[r2SCAN+rVV10] InNdSb2 (Cmcm): theoretical density = 6.89 g/cm3, energy relative to competing phases = 62 meV/atom, electronic density of states at the Fermi level N(EF) = 0.23 per eV per atom
[DFT-HSE06] Ruddlesden-Popper HfSr2O4: magnetization M = 0.0 Bohr magnetons per atom
[DFT-r2SCAN] TiCoNaO4 (P2_1/m): theoretical density = 4.05 g/cm3, energy relative to competing phases = 37 meV/atom, cohesive energy = 5.44 eV atom⁻¹
[r2SCAN+U] Co4Cr16O39 (Pmm2) (remark: the magnetic order is undecided): maximum on-site magnetic moment = 1.90 μB
[DFT-r2SCAN] Ta2H (ditantalum hydride) (R3): mean atomic volume = 13 Å³ per atom
[r2SCAN+rVV10] Fe2CoS6 (Pnnm): mean atomic volume = 14 Å³ per atom
[DFT-r2SCAN] Co4NaKAs4 (P4/mmm): shear modulus G = 29.4 GPa, Young modulus = 74.8 GPa
[DFT-PBE] LaPt2CuGe (P4/nmm): enthalpy of formation = -0.8 eV atom⁻¹